With RPBE on r²SCAN geometries, we obtain for Hf substituting for Ta in TaN (P-62m) (lowest-energy inequivalent site, rich limits bounded by the elemental phases or spontaneous vacancy formation, competing compounds not considered) (remark: not checked against measurements; may not be converged with the cell's size) a solution energy of Hf under Ta-rich conditions, relative to bulk Hf of -1.36 eV and a solution energy of Hf under N-rich conditions, relative to bulk Hf of -3.33 eV. Calculations on a single interstitial Na atom in a-W36Si14N50 (atom relaxed after insertion at the largest voids, unweighted mean over sites) with RPBE on r²SCAN geometries (remark: not checked against measurements; a learned potential made the glass; the glass settled further at some sites) yield a formation energy in the Na-rich limit (bulk Na reference) of -0.67 eV. With PBEsol on r²SCAN geometries, we obtain for Be substituting for Mo in Mo3Al (Pm-3n) (chemical potentials bounded by the elemental phases or spontaneous vacancy formation, competing compounds not considered) (remark: not checked against measurements) a solution energy of Be under Mo-rich conditions, relative to bulk Be of 1.71 eV and a solution energy of Be under Al-rich conditions, relative to bulk Be of 1.39 eV. Calculations on a substitutional Ga dopant in W (Pm-3n) (most favorable crystallographically distinct site) with PBEsol on r²SCAN geometries (remark: not checked against measurements) yield a Ga defect formation energy (reference: elemental bulk Ga) of 0.49 eV. With r²SCAN, we obtain for Fe on Zr's site in ZrSi2 (Cmcm) (rich limits set by the pure elements or spontaneous vacancies, ignoring other compounds) (remark: not checked against measurements; may not be converged with the cell's size) a solution energy of Fe under Zr-rich conditions, relative to bulk Fe of 3.12 eV and a solution energy of Fe under Si-rich conditions, relative to bulk Fe of 1.53 eV. Calculations on Re substituting for Mo in MoP (P-6m2) (chemical potentials bounded by the elemental phases or spontaneous vacancy formation, competing compounds not considered) with optB86b-vdW on r²SCAN geometries (remark: not checked against measurements) yield a solution energy of Re under Mo-rich conditions, relative to bulk Re of 0.88 eV and a solution energy of Re under P-rich conditions, relative to bulk Re of -0.49 eV. With PBEsol on r²SCAN geometries, we obtain for an extra Ag atom in amorphous ZrSiO4 (charge +1, Fermi level at mid-gap, mean over cells' lowest sites) (remark: not checked against measurements; a learned potential made the glass) a formation energy in the Ag-rich limit (bulk Ag reference) of 0.75 eV and a formation energy with μ_Ag set to the energy of an isolated Ag atom of -2.34 eV. With DD-PBE0 on r²SCAN geometries, we obtain for an extra Sb atom in amorphous phosphosilicate with eight Si per P (charge state +3, EF at midgap, averaged over the lowest-energy site of each cell) (remark: not checked against measurements; the glass is a bond-switching model) a formation energy with μ_Sb set to the energy of an isolated Sb atom of 2.16 eV. Calculations on Ar in an interstitial position in WN (Pm-3m) (Ar replaces N and the displaced N goes off-lattice (lowest-energy site), 4 W/9 N neighbours, vs. Ar gas) with r²SCAN (remark: not checked against measurements; the lowest interstitial has a host atom off its site, which may take a high barrier to reach; in the undisturbed crystal it would dissolve less, bind to vacancies much more strongly and perhaps move faster; the small cell strains the interstitial, raising its energy) yield a solution energy without ZPE correction of 9.16 eV and a ZPE-corrected solution energy of 9.21 eV. Calculations on vanadium substituting for Ti in Ti2CN (I41/amd) (ordered alloy) with RPBE on r²SCAN geometries (remark: not checked against measurements) yield a V impurity formation energy, referenced to bulk V and bulk Ti of 1.21 eV. Calculations on Bi substituting for Ti in TiSi (Pnma) (chemical potentials bounded by the elemental phases or spontaneous vacancy formation, competing compounds not considered) with r²SCAN (remark: not checked against measurements) yield a solution energy of Bi under Ti-rich conditions, relative to bulk Bi of 6.15 eV and a solution energy of Bi under Si-rich conditions, relative to bulk Bi of 4.54 eV. Calculations on interstitial Rh in MoSi2 (I4/mmm) with optB86b-vdW on r²SCAN geometries (remark: not checked against measurements; may not be converged with the cell's size) yield a Rh defect formation energy (reference: elemental bulk Rh) of 3.52 eV. With r²SCAN+rVV10 on rescaled r²SCAN geometries, we obtain for B trapped at a vacancy of Mo in MoN (Pnma) (B next to 3 N, including the vacancy's formation, B taken from B2H6 with release of H2, removed Mo referred to the pure element) (remark: not checked against measurements; the defect's cell may have distorted, which slightly raises its energy) a solution energy without ZPE correction of 1.88 eV and a dissolution energy with r2SCAN zero-point correction of 1.59 eV. Calculations on an extra Co atom in amorphous Si4O5N2 (charge +1, Fermi level at mid-gap, mean over cells' lowest sites) with r²SCAN+rVV10 on r²SCAN geometries (remark: not checked against measurements; a learned potential made the glass) yield a formation energy in the Co-rich limit (bulk Co reference) of 1.85 eV and a formation energy with μ_Co set to the energy of an isolated Co atom of -3.05 eV. With PBEsol on r²SCAN geometries, we obtain for Pd substituting for N in Ti2AlN (P63/mmc) (remark: not checked against measurements) a Pd impurity formation energy, referenced to bulk Pd and N2 of 8.01 eV. With r²SCAN+rVV10, we obtain for one CO2 molecule in boron-doped amorphous silica (4 B per 15 Si, Si30B8O72 supercell) (at the minimum-energy site of one simulation cell, centre 2.8 Å from the closest atom of the guest-free glass, closest contact C···O = 2.84 Å) (remark: not checked against measurements; the glass is a bond-switching model) a solution energy E_sol (gas-phase reference, negative = bound) of -0.56 eV and a ZPE term in the dissolution energy of 0.03 eV.